DFT results

[RPBE on r2SCAN+rVV10 geometries] orthorhombic (Pca2_1) Hf0.5Zr0.5O2(001) ferroelectric capacitor with Mo(110) electrodes at zero bias, thickness 8 cation layers, ordered alloy, bcc-Mo strained to the film's in-plane lattice, single domain, abrupt interfaces, cubic fluorite as the polarization reference, top interface enriched by 1/6 O per outermost cation, polarization pointing up (remark: not checked against measurements): through-thickness electric field in the film (positive along P, negative against it) = 0.3 MV/cm
[RPBE on r2SCAN+rVV10 geometries] orthorhombic (Pca2_1) Hf0.5Zr0.5O2(001) ferroelectric capacitor with W(110) electrodes at zero bias, 8 cation monolayers, ordered alloy, bcc W epitaxially strained to the film, abrupt interfaces, single domain, cubic fluorite reference for P, modified top interface (outermost cations all La, 1/2 O vacancies per outermost cation), P directed from the film into the top electrode (remark: not checked against measurements): through-thickness electric field in the film (positive along P, negative against it) = 0.6 MV/cm
[TASK on r2SCAN+rVV10 geometries] wurtzite-type Al0.67Sc0.33N(0001) capacitor with Ti-terminated TiN(111) electrodes at zero bias, 8 cation planes thick, ordered alloy with zigzag chains of the rarer cation, rock-salt TiN strained to fit the film, abrupt single-domain model, with 1/3 N removed and 1/3 O added for each outermost cation at its top interface, polarized toward the top interface (remark: not checked against measurements; the electrode is strained by up to 5.6%): through-thickness electric field in the film (positive along P, negative against it) = 0.8 MV/cm